Calculated properties

We ran DFT-PBEsol on tetragonal O6PbSrZr2 [I-42m, No. 121] (remark: doubtful) and found that its hole mass (harmonic mean over directions) is 1.627 m_e.

We ran DFT (LDA) on trigonal Ge2SbScTe5 [P3m1, No. 156] (remark: doubtful: the gap is so narrow that the bands may be inverted) and found that its electron effective mass is 0.43 m_e.

When orthorhombic Ni3Pd [Pmmm, No. 47] is calculated with EAM (force field), the volume is 12.0 Å³/atom.

When GaAl2B2N5 [R3m] (R3m order with 0% unlike pairs) is calculated with DFT-PBEsol, the theoretical band gap is 2.42 eV.